1. YMnRh₂ (No. 225): DFT (r2SCAN) bulk modulus 135 GPa
2. Ba8NSe3S3 (R-3m): r2SCAN+rVV10 bulk modulus 40 GPa